Computed values

Q: What does r²SCAN give for ScSn₃ (Cmcm)?
A: The imaginary part of the interband dielectric function averaged over 800–2500 nm is 56.1, the average C_abs/V of a small sphere in water (λ = 700–1350 nm) is 3.1 μm² per μm³ and the average C_abs/V of a small sphere in water (λ = 400–700 nm) is 12.4 μm² per μm³.

Q: What does r²SCAN give for RuIrBe₂ (Fm3̄m)?
A: The imaginary part of the interband dielectric function averaged over 800–2500 nm is 18.5, the average C_abs/V of a small sphere in water (λ = 700–1350 nm) is 0.6 μm² per μm³ and the average C_abs/V of a small sphere in water (λ = 400–700 nm) is 31.0 μm² per μm³.

Q: What does r²SCAN give for KZrO₂ (R3̄m)?
A: The imaginary part of the interband dielectric function averaged over 800–2500 nm is 0.5, the average C_abs/V of a small sphere in water (λ = 700–1350 nm) is 18.3 μm² per μm³ and the average C_abs/V of a small sphere in water (λ = 400–700 nm) is 28.7 μm² per μm³.

Q: What does r²SCAN give for SrRu₂Ge₂ (I4/mmm)?
A: The imaginary part of the interband dielectric function averaged over 800–2500 nm is 26.9, the average C_abs/V of a small sphere in water (λ = 700–1350 nm) is 8.0 μm² per μm³ and the average C_abs/V of a small sphere in water (λ = 400–700 nm) is 15.6 μm² per μm³.

Q: What does r²SCAN give for MgAl₂ (I4/mmm)?
A: The imaginary part of the interband dielectric function averaged over 800–2500 nm is 48.0, the average C_abs/V of a small sphere in water (λ = 700–1350 nm) is 1.5 μm² per μm³ and the average C_abs/V of a small sphere in water (λ = 400–700 nm) is 3.8 μm² per μm³.

Task: estimate the r²SCAN result for Sn₁₂As₂P₇ (P3̄m1).
Answer: imaginary part of the interband dielectric function averaged over 800–2500 nm 48.6, average C_abs/V of a small sphere in water (λ = 700–1350 nm) 2.7 μm² per μm³ and average C_abs/V of a small sphere in water (λ = 400–700 nm) 7.8 μm² per μm³

Task: estimate the r²SCAN result for ScIrSn (P6̄2m).
Answer: imaginary part of the interband dielectric function averaged over 800–2500 nm 12.1, average C_abs/V of a small sphere in water (λ = 700–1350 nm) 6.2 μm² per μm³ and average C_abs/V of a small sphere in water (λ = 400–700 nm) 9.6 μm² per μm³

Q: What does r²SCAN give for Cu₃NiS₈ (R3̄)?
A: The imaginary part of the interband dielectric function averaged over 800–2500 nm is 8.4, the average C_abs/V of a small sphere in water (λ = 700–1350 nm) is 17.7 μm² per μm³ and the average C_abs/V of a small sphere in water (λ = 400–700 nm) is 12.0 μm² per μm³.

Q: What does r²SCAN give for Li₃Cu₄CoO₈ (C2/m)?
A: The imaginary part of the interband dielectric function averaged over 800–2500 nm is 6.9, the average C_abs/V of a small sphere in water (λ = 700–1350 nm) is 8.0 μm² per μm³ and the average C_abs/V of a small sphere in water (λ = 400–700 nm) is 22.2 μm² per μm³.

Q: What does r²SCAN give for Sc₂Ru₁₂P₇ (P6̄)?
A: The imaginary part of the interband dielectric function averaged over 800–2500 nm is 33.8, the average C_abs/V of a small sphere in water (λ = 700–1350 nm) is 3.6 μm² per μm³ and the average C_abs/V of a small sphere in water (λ = 400–700 nm) is 11.0 μm² per μm³.

Task: estimate the r²SCAN result for SrPd₂Si₂ (I4/mmm).
Answer: imaginary part of the interband dielectric function averaged over 800–2500 nm 25.8, average C_abs/V of a small sphere in water (λ = 700–1350 nm) 6.3 μm² per μm³ and average C_abs/V of a small sphere in water (λ = 400–700 nm) 33.6 μm² per μm³

Q: What does r²SCAN give for Zr5Te4 (I4/m)?
A: The imaginary part of the interband dielectric function averaged over 800–2500 nm is 30.4, the average C_abs/V of a small sphere in water (λ = 700–1350 nm) is 7.3 μm² per μm³ and the average C_abs/V of a small sphere in water (λ = 400–700 nm) is 19.8 μm² per μm³.

Task: estimate the r²SCAN result for Ca3GaN (Pm-3m).
Answer: imaginary part of the interband dielectric function averaged over 800–2500 nm 8.7, average C_abs/V of a small sphere in water (λ = 700–1350 nm) 19.7 μm² per μm³ and average C_abs/V of a small sphere in water (λ = 400–700 nm) 18.7 μm² per μm³

Q: What does r²SCAN give for MgZr₂S₃ (P3̄m1)?
A: The imaginary part of the interband dielectric function averaged over 800–2500 nm is 9.8, the average C_abs/V of a small sphere in water (λ = 700–1350 nm) is 9.3 μm² per μm³ and the average C_abs/V of a small sphere in water (λ = 400–700 nm) is 27.5 μm² per μm³.

Task: estimate the r²SCAN result for RuPdAl₂ (Fm3̄m).
Answer: imaginary part of the interband dielectric function averaged over 800–2500 nm 25.7, average C_abs/V of a small sphere in water (λ = 700–1350 nm) 6.9 μm² per μm³ and average C_abs/V of a small sphere in water (λ = 400–700 nm) 19.9 μm² per μm³

Q: What does r²SCAN give for TaMo₄ (I4/mmm)?
A: The imaginary part of the interband dielectric function averaged over 800–2500 nm is 48.1, the average C_abs/V of a small sphere in water (λ = 700–1350 nm) is 3.7 μm² per μm³ and the average C_abs/V of a small sphere in water (λ = 400–700 nm) is 9.7 μm² per μm³.

Q: What does r²SCAN give for MgRh₄Ir₄ (I4/mmm)?
A: The imaginary part of the interband dielectric function averaged over 800–2500 nm is 116.8, the average C_abs/V of a small sphere in water (λ = 700–1350 nm) is 1.9 μm² per μm³ and the average C_abs/V of a small sphere in water (λ = 400–700 nm) is 8.1 μm² per μm³.

Q: What does r²SCAN give for SrPd₂Al₂ (I4/mmm)?
A: The imaginary part of the interband dielectric function averaged over 800–2500 nm is 31.8, the average C_abs/V of a small sphere in water (λ = 700–1350 nm) is 3.7 μm² per μm³ and the average C_abs/V of a small sphere in water (λ = 400–700 nm) is 43.8 μm² per μm³.